Computed values

PBEsol predicts that NbMo5PtAl [Pmm2] has a θD^el of 444.1 K.
r2SCAN gives Sc2Co3Ga [R-3m] (at 10 GPa) a mean density of states in a window of roughly ±0.2 eV centred on EF of 1.045 states/eV per atom.
r2SCAN predicts that C3Si2Zr [Imm2] has an E_f of -0.2 eV/atom.
Experiment gives unstrained CdTe (zincblende, F-43m) a band gap of 1.43 eV (298 K). DD-RSH-CAM predicts that cadmium telluride (CdTe) (-0.5% [111] uniaxial strain) has a calculated min. direct gap of 1.548 eV.
PBEsol predicts that Cs2LiSb [F-43m] (remark: without LO-TO splitting) has a highest-frequency Γ mode without LO–TO splitting of 159 cm-1.
LDA predicts that sodium indium aluminum sulfide (Na2InAlS4) [I-4] has an average electron effective mass of 0.28 m0.
PET-OMAD-S+D3(BJ) (machine-learned potential) gives scandium gold sulfide (Sc5AuS8) [F-43m] a polycrystalline longitudinal elastic wave velocity vl of 4.764 km s⁻¹, a vt (polycrystal) of 1.234 km s⁻¹ and a θD^el of 153.2 K.
r²SCAN+SOC gives the Ag-Y compound Ag5Y [P4/mmm] a calculated energy gap of 0.0 eV.
HSE06 gives FrNiH [Cmcm] an E_f of 0.1 eV/atom.
PBEsol gives calcium cobalt boride (CaCo3B) [Pm-3m] a polycrystalline longitudinal elastic wave velocity vl of 6.301 km s⁻¹, a vt (polycrystal) of 3.365 km s⁻¹ and a θD^el of 489.0 K.
r²SCAN+SOC predicts that rubidium sodium bromide (RbNaBr2) [R-3m] has an average volume per atom of 33 Å3/atom.
r²SCAN+rVV10 predicts that Ti2VAl2 [Amm2] has a mean density of states in a window of roughly ±0.2 eV centred on EF of 0.822 states/eV per atom.
MACE-MPA-0+D3(BJ) (machine-learned potential) predicts that aluminum zinc tin nitride (Al2ZnSnN4) [Pm] (remark: without LO-TO splitting) has a highest-frequency Γ mode without LO–TO splitting of 693 cm-1.
HSE12 predicts that silver cadmium bismuth oxide (Ag3Cd2BiO6) [C2/m] (ε_biax = -2% in the (010) plane) (remark: doubtful) has a calculated min. direct gap of 1.392 eV.
PBEsol predicts that indium scandium aluminum arsenide (In2ScAlAs4) [R3m] (lattice parameters set to In2GaAlAs4 values) has a wavenumber of the lowest-lying optical phonon at the Brillouin zone centre (negative if imaginary) of 12.01 cm-1.
LDA predicts that ScPtAs [F-43m] has a bulk modulus of 139 GPa.
PBEsol gives GaLiSSe [I212121] a static dielectric constant ε0 of 8.
GAM predicts that ZrPtPdIn [Imm2] has an average volume per atom of 19 Å3/atom.
M06-SX predicts that CuAl3 [P-3m1] has a mean density of states in a window of roughly ±0.2 eV centred on EF of 0.262 states/eV per atom and a mean Fermi velocity ⟨vF⟩ of 12.39 10⁵ m/s.
LDA gives the Pt-Cu-Al compound Pt2CuAl [I4/mmm] a mean density of states in a window of roughly ±0.2 eV centred on EF of 0.237 states/eV per atom and a mean Fermi velocity ⟨vF⟩ of 9.714 10⁵ m/s.
N12 gives vanadium molybdenum phosphide (VMoP2) [Pmc21] a calculated energy gap of 0.0 eV.
Measurements on SiO2 (amorphous, fused silica) find a band gap of 9.0 eV (298 K). HSE06 predicts that alpha-cristobalite SiO2 [P41212] has a calculated energy gap of 7.3 eV.
PBEsol gives AlVO4 [P2/c] (remark: without LO-TO splitting) a highest-frequency Γ mode without LO–TO splitting of 836 cm-1.
r2SCAN gives CN2VW2 [Amm2] an E_f of -0.5 eV/atom.
optB86b-vdW predicts that BaLaAu2Sn2 [C2/m] has a mean density of states in a window of roughly ±0.4 eV centred on EF of 0.431 states/eV per atom.
r2SCAN predicts that Ag2CaSiTe4 [I-42m] has an average volume per atom of 33 Å3/atom.
rVV10 predicts that yttrium aluminum hafnium nitride (YAlHfN2) [C2/m] has a bulk modulus of 136 GPa.
r2SCAN predicts that barium silicide (BaSi2) [P6/mmm] (ε_biax = -1% in the (11-20) plane) has a mean density of states in a window of roughly ±0.2 eV centred on EF of 0.579 states/eV per atom, a mean Fermi velocity ⟨vF⟩ of 5.815 10⁵ m/s, an E_strained − E_unstrained of 0.568 meV/atom and a mean in-plane stress (negative in compression) of -0.619 GPa.
HSE06 gives the Mg-Pd-Al compound Mg2Pd2Al [Immm] (+1% [001] uniaxial strain) an average volume per atom of 18 Å3/atom.
HSE06 predicts that NbTaCN [P31m] (remark: doubtful: it includes the strain energy of another functional's geometry) has an E_f of -0.8 eV/atom.
HSEsol gives GeSc6Se3Si2 [C2/m] a calculated energy gap of 0.0 eV.
evGW0@r²SCAN predicts that SeO2 [Aea2] has a calculated energy gap of 3.7 eV.